Formula, Space group, Method, Bulk modulus [GPa]
aluminum tantalum oxide (AlTa2O6), P2_1/c, r2SCAN meta-GGA, 242